Calculated properties

Mg-Ta co-doped h-BN-like GaN (4.17% Mg, 2.08% Ta of cation sites), constrained to be planar (zero pressure, one Ga45Mg2TaN48 SQS) was studied in r²SCAN+rVV10, where its ECN(N) equals 3.6 and its average length of bonds to N equals 1.946 Å. Within r2SCAN meta-GGA, decohesion between adjacent (101) planes in HfO2 (P2_1/c) (monoclinic baddeleyite phase, a < b < c, β = 100°, cleaved between atomic layers 1.10 Å apart, both surfaces O-terminated) is found to have a tensile stress across the cleavage plane when rigidly opened by 0.15 Å of 22.9 GPa, a tensile stress across the cleavage plane when rigidly opened by 0.3 Å of 34.2 GPa, a tensile stress across the cleavage plane when rigidly opened by 0.45 Å of 38.2 GPa, a tensile stress across the cleavage plane when rigidly opened by 0.51 Å of 38.4 GPa, a tensile stress across the cleavage plane when rigidly opened by 0.6 Å of 37.9 GPa and a tensile stress across the cleavage plane when rigidly opened by 0.8 Å of 34.2 GPa. An ordered monolayer of C6H6O (R-OH → RO* + ½ H2, R = phenyl) on bare Al(111) surface (4.84 molecules/nm², 2 per cell) was studied in rev-vdW-DF2 (remark: this kind of calculation missed its lab check), where its d_SAM (top uncoated-surface atom to top adsorbate atom, excl. H) equals 5.7 Å. Within DD-PBE0, oxygen vacancy in 1:2:1 amorphous In-Ga-Zn oxide (In:Ga:Zn cation ratio) (Fermi level at the conduction band minimum (CBM), statistics over 32 possible electron trap sites) (remark: a learned potential made the glass; not checked against measurements) is found to have a percentage of sites whose stable charge state is +2 of 6 %. the L10 TiAl(101) / 7 atomic planes of N-terminated rock-salt TiN(111) / L10 TiAl(101) junction (listed from the bottom up, matched at 2:4:2 surface cells, strained by up to 4%, close-packed rows parallel, the two leads aligned) was studied in r2SCAN meta-GGA (remark: this method missed its lab check; an idealized interface), where its work of adhesion at the upper TiN/TiAl interface equals 5.80 J m⁻². An O atom (bonded to 2 In and 2 Zn at 1.94 to 2.24 Å) in amorphous In-Zn oxide (In:Zn = 1:3) (defect-free, quenched sample 5) was studied in r2SCAN meta-GGA (remark: such values missed their lab check; a learned potential made the glass), where its ¹⁷O quadrupolar coupling constant C_Q equals -2.71 MHz and its electric field gradient asymmetry parameter equals 0.69. the aqueous oxidation of the Ge-Si bond of Ge(SiH3)2(OH)-SiH3 (a cluster model of SiGe) by H2O2 with HCl (3 further explicit waters, etchant at 1 mol/L, its parts already together, multistep oxidation) was studied in PBE0-D3(BJ)/SMD//B3LYP-D4 (remark: this method missed its lab check; the change with temperature is unreliable; ωB97M-V's barriers for Ge and SiGe are far above those from measured etch rates), where its decadic logarithm of the Eyring–Polanyi rate per bond in s⁻¹ at 80 °C with the pre-formed etchant complex at 1 mol dm⁻³ equals -0.7. A Tc atom occupying a Ga lattice site in monoclinic InGaZnO4 (indium gallium zinc oxide) (P2/m) (Ga and Zn ordered in rows, charge 0, spin 2, about Cs symmetry, nucleus: In with 6 O at 2.14 to 2.22 Å, 3.64 Å from the atom with the most spin, mean of 2 alike) was studied in DD-PBE0 on HSE06 geometries (remark: the isotropic part lacks core polarization), where its isotropic part of the ¹¹⁵In hyperfine interaction equals 19.8 MHz and its b(¹¹⁵In) (A∥ = a + 2b) equals 1.02 MHz. Within LAK on r²SCAN geometries, an O atom (bonded to 1 In and 2 Ga; 3.54 Å from the defect) at interstitial H (charge -1; as a hydroxyl; nearest metals Ga at 2.3 Å, Zn at 2.6 Å, In at 2.7 Å, Ga at 2.7 Å and Ga at 3.0 Å) in amorphous In-Ga-Zn-O (In:Ga:Zn = 3:2:1) (remark: such values missed their lab check; a learned potential made the glass; it may ionize in a larger cell; metals trap two of the electrons, and in HSE06 such forms are almost never as stable as charge +1) is found to have a ¹⁷O quadrupolar coupling constant C_Q of 4.91 MHz. hafnium at the Σ5 (210)[001] symmetric tilt grain boundary in bcc molybdenum (A = 0.89 nm² per solute) was studied in r2SCAN meta-GGA (remark: not checked against measurements), where its solute energy at the most stable free-surface site on either side of the fracture, relative to substitutional solution in bulk Mo (negative = segregates) equals -0.83 eV. Within r²SCAN+rVV10, a top Ga atom (originally bonded to 5 F) carrying 1 C2H5 (the surface has 1 F fewer) on GaF3 in amorphous form (simulation cell with a 1.39 nm² cross-section parallel to the surface) (remark: one site of one small amorphous model) is found to have a Bader charge of the Ga atom of 1.78 e, a summed ligand Bader charge of -0.19 e, a Δz of the Ga atom (positive outward) of 0.12 Å, a shortest gallium–surface bond length of 1.86 Å and a number of unbroken bonds between the Ga atom and the surface of 4. Within a mean-field microkinetic model on RPBE//rev-vdW-DF2 (worse than guessing on published processes), two-step (AB) thermal ALD of Co on single-crystal Co(0001), A = CoCl2, B = Al(CH3)3 (doses: 10 Pa for 2 s then 100 Pa for 10 s, with 5 s purges) (remark: this model missed its lab check; growth may be false or begin too cold, as the functionals may put it too far downhill; saturation is unsure, as dense layers rebuild the surface; no growth of Co, with solid C favoured) is found to have a net growth per cycle (GPC) of Co at 200 °C of 0.00 atoms/nm², a net growth per cycle (GPC) of Co at 300 °C of 0.00 atoms/nm² and a net growth per cycle (GPC) of Co at 400 °C of 0.00 atoms/nm². Within HSE06 hybrid DFT, an N dangling bond (backed by two Si) near the interface of Si3N4 on GaN(1-100) (3.4 Å into the amorphous Si3N4 from interface 2, total charge 0, reaction: N• + H2 → N-H + H) (remark: one path at one site in one model; the released atom ends up bonded, not free; not checked against measurements) is found to have an energy of the reaction-path starting point relative to the neutral dangling bond and H2 at infinite separation of 0.53 eV. A Zn atom (bonded to 4 O; 3.49 Å from the defect) at an O vacancy holding one H (charge +1; as H on metal; the missing O was bonded to 2 Ga and 1 Zn; nearest metals Ga at 1.7 Å, Zn at 2.0 Å, Ga at 2.5 Å, Ga at 2.8 Å and Ga at 3.2 Å) in amorphous gallium zinc oxide with an atomic Ga:Zn ratio of 5:1 was studied in LAK on r²SCAN geometries (remark: such values missed their lab check; a learned potential made the glass), where its ⁶⁷Zn NQCC (C_Q) equals 44.3 MHz. Within HSE06 on r²SCAN+rVV10 geometries, orthorhombic antipolar ZrO2 (space group No. 61, Pbca) containing aluminum on 12.5% of its cation sites and charge-balancing oxygen vacancies on 3.12% of its O sites (epitaxial constraint: polar phase (001), biaxial strain +2%, orientation of lowest energy for this phase, 1 SQS, Zr28Al4O62) (remark: not checked against measurements) is found to have an energy relative to the monoclinic film of 124.0 meV per formula unit. gaseous ZrCl3(NEtMe) (name: trichloro(ethylmethylamido)zirconium) was studied in binary-encounter-Bethe (BEB) theory on G0W0 levels//ωB97X-D3(BJ) (remark: not checked against measurements), where its maximum total ionisation cross section by electron impact equals 25.5 Å² and its electron ionization (EI) cross-section peak energy equals 72 eV. An O atom (bonded to 1 In and 2 Ga; 3.02 Å from the defect) at an O vacancy (charge 0; the missing O was bonded to 1 In, 1 Ga and 1 Zn; nearest metals Ga at 1.5 Å, In at 1.8 Å, Zn at 2.5 Å, Ga at 3.3 Å and Ga at 3.5 Å) in amorphous In-Ga-Zn-O (In:Ga:Zn = 1:4:1) was studied in HSE06 on r²SCAN geometries (remark: such values missed their lab check; a learned potential made the glass), where its ¹⁷O quadrupolar coupling constant C_Q equals 6.92 MHz. Within HSE06 hybrid DFT, the in-layer B interstitial in free-standing InSe monolayer (remark: the same atoms are lower as another defect; such sites, shapes and spins missed their lab check) is found to have a μ_spin, net, at charge 0 of 1 μB, a nearest-neighbor B–Se distance in charge state 0 of 2.01 Å, a net atomic charge of B from Bader analysis, charge state 0 of -0.23 e, a μ_spin, net, at charge -1 of 0.0 μB, a nearest-neighbor B–Se distance in charge state -1 of 2.07 Å and a net atomic charge of B from Bader analysis, charge state -1 of -0.37 e. A C atom (in C5H7O2; bonded to O and 2 C, and to N of the surface; one of 2 alike) of reacted acetylacetone (enol) (split into C5H7O2 (on N and Si) and H (on N)) on bare β-Si3N4(0001) (coverage 0.67 per nm²) was studied in r²SCAN ΔSCF on r²SCAN+rVV10 geometries (remark: not checked against measurements; the surface is metastable, as it has a lower form; other products may be lower), where its ΔE_B C 1s vs. gas-phase Hacac C bonded to O and 2 C (C–O 1.25 Å, C–C 1.43–1.50 Å) equals 0.26 eV, its initial-state part of the C 1s shift (relative to C bonded to O and 2 C in gaseous Hacac, C-O 1.25 Å, C-C 1.43 to 1.50 Å) equals 1.72 eV and its final-state (screening) part of the C 1s shift (relative to C bonded to O and 2 C in gaseous Hacac, C-O 1.25 Å, C-C 1.43 to 1.50 Å) equals -1.46 eV. Within LAK on r²SCAN geometries, cubic BN (F-43m) with S on 6.25% of the N sites (5.3×10²¹ cm⁻³) (periodic array of neutral dopants, at the undoped r2SCAN lattice, no spin-orbit coupling) (remark: not checked against measurements) is found to have a change in energy on doping of the lowest level arising from the conduction band edge splitting of -0.649 eV, a CB-edge spectral weight in the lowest split level of 32 %, an energy shift on doping of the second-lowest component of the split conduction band minimum of -0.420 eV and a spectral weight of the second-lowest level of the split conduction band edge of 66 %. The reaction Si-O + CH3OH → Si-OCH3 + H-O of one molecule with one Si-O bond in amorphous La2Si2O7 (at one 1.66 Å bond picked as typical, with the attacked Si bonded to 4 O, and the leaving O to 2 Si at an angle of 118° to the bond) was studied in rev-vdW-DF2 on r²SCAN+rVV10 geometries (remark: not checked against measurements; a learned potential made the glass; other bonds change too; the search is unsure in glasses with a metal), where its relative energy ΔE of the reactant complex (free gas + empty glass = 0) equals 1.49 eV. Within DD-r²SCAN, La_{Hf} in ordered Hf0.5Zr0.5O2 (Pc) (total spin moment of 3 μB in the +2 charge state and 2 μB in the +1 charge state) (remark: the same atoms are lower as another defect; the spin is unsure; such values missed their lab check) is found to have a vertical transition energy for radiative electron capture, initial charge state +2 of 4.21 eV. Sr-doped polar orthorhombic (Pca2_1) Hf0.5Zr0.5O2 with Sr on 3.12% of cation sites, compensating vacancies on 1.56% and uncompensated vacancies on 3.12% of the O sites (zero pressure, one Zr16Hf15SrO61 SQS) was studied in DFT (PBEsol) (remark: not checked against measurements), where its unit-cell edge length a equals 5.229 Å, its b-axis lattice parameter equals 5.044 Å and its c-axis lattice parameter equals 5.077 Å. Within LAK on r²SCAN geometries, an O atom (bonded to 2 Ga and 1 Zn; 3.08 Å from the defect) at an O vacancy (charge +2; the missing O was bonded to 2 Ga and 1 Zn; nearest metals Zn at 2.2 Å, Ga at 2.7 Å, Ga at 3.3 Å, Ga at 3.5 Å and Zn at 3.5 Å) in amorphous gallium zinc oxide with an atomic Ga:Zn ratio of 2:1 (remark: such values missed their lab check; a learned potential made the glass) is found to have a ¹⁷O quadrupolar coupling constant C_Q of 6.23 MHz. B_{Si}-Cl_{C} in 4H-SiC (P6_3mc) (4H polytype, charge +1, spin 1/2, on the hexagonal site of C and the quasi-cubic site of Si, about C1 symmetry, nucleus: Si with 4 C at 1.87 to 1.90 Å, 3.14 Å from the atom with the most spin) was studied in HSE06 hybrid DFT (remark: rough, as it's sensitive to the k-mesh; the isotropic part lacks core polarization), where its A_iso(²⁹Si) equals -23.6 MHz and its anisotropic ²⁹Si hyperfine constant b (A∥ = a + 2b) equals -1.20 MHz. Ti on Ga's site next to interstitial H in β-Ga2O3 (C2/m) (charge +1, spin 1/2, on the Ga site with 6 O at a mean 2.00 Å, about C1 symmetry, nucleus: Ga with 6 O at 1.92 to 2.13 Å, 3.19 Å from the atom with the most spin) was studied in HSE06 hybrid DFT (remark: the isotropic part lacks core polarization), where its ⁶⁹Ga principal hyperfine coupling constant (smallest in magnitude) equals 49.3 MHz, its intermediate-magnitude principal value of the ⁶⁹Ga hyperfine tensor equals 49.7 MHz and its ⁶⁹Ga principal hyperfine coupling constant (largest in magnitude) equals 52.0 MHz. The etch step (*NH)2(*O)SiF + HF(g) + H2O(g) → (*NH)2SiF2 + *OH + H2O(g) (HF breaking the Si-O back bond, with H2O as the proton's relay; NH in place of two of the site's O neighbours) on α-cristobalite SiO2(101) at a single-silanol coverage of 4.9 groups/nm² (computational cell spanning 1.63 nm² in the surface plane) was studied in r²SCAN+rVV10, where its newly formed Si–F bond distance in the product state equals 1.59 Å and its newly formed O–H bond distance in the product state equals 0.97 Å. Within r2SCAN meta-GGA, Ca-Sn co-doped h-BN-like GaN (4.17% Ca, 4.17% Sn of cation sites), constrained to be planar (zero pressure, one Ga44Ca2Sn2N48 SQS) (remark: not checked against measurements) is found to have a unit-cell edge length a of 3.347 Å and a c-axis lattice parameter of 4.744 Å. Within r²SCAN+rVV10, the reaction Ge-H* + SiH3(NiPr2) → Ge-NiPr2* + SiH4 (ligand's swap with surface hydrogen) on Ge(100)-(2×1) with H-Ge-Ge-H surface dimers (cell cross-section 1.28 nm² parallel to the surface) (remark: not checked against measurements) is found to have an activation barrier from the adsorbed state of 1.70 eV, an E_TS relative to separated reactants of 1.23 eV, a backward barrier from the adsorbed products of 0.98 eV and an effective energy barrier including the desorption step (largest climb from any state to any later state) of 1.70 eV. Within r²SCAN+rVV10 with spin–orbit coupling, C on an outer site of N in free-standing monolayer WSi2N4 (remark: a shallow level, mostly set by the cell's size; depends on the cell's size; such values missed their lab check) is found to have an acceptor level (0/-) above E_v of 0.39 eV, an acceptor level (0/-) below E_c of 1.83 eV and an ε(0/-1) − E_vac of -4.82 eV. solid Ru(C17H29)(CO)2H (C17H29 has SMILES CC(C)c1c[c-](C(C)C)c(C(C)C)c1C(C)C) (type: molecular crystal, space group: C2/c, Z (primitive): 4, model: ordered (actual crystal disordered)) was studied in rev-vdW-DF2, where its average Ru–C bond length equals 2.162 Å, its shortest O···H contact between neighbouring molecules equals 2.51 Å, its shortest intermolecular hydrogen–hydrogen contact distance equals 2.23 Å and its shortest C···H contact between neighbouring molecules equals 2.91 Å. MgZnO2 (Pmc21) with 12.5% of the Mg sites occupied by Ge (2.6×10²¹ cm⁻³) (ordered alloy, periodic dopants in charge state q = 0, undoped lattice parameters from r2SCAN, w/o SOC) was studied in r2SCAN meta-GGA (remark: not checked against measurements; the host is distorted throughout the cell; the valence band edge is ill-defined), where its calculated mean energy of the Ge s level in the gap above the valence band edge equals 1.34 eV, its calculated bottom of the Ge s in-gap level, above E_VBM equals 1.13 eV, its calculated upper band edge of the Ge s-derived gap state, measured from the VBM equals 1.46 eV, its degree of filling of the Ge s level within the gap equals 100 % and its share on Ge of the Ge s level in the gap equals 30 %.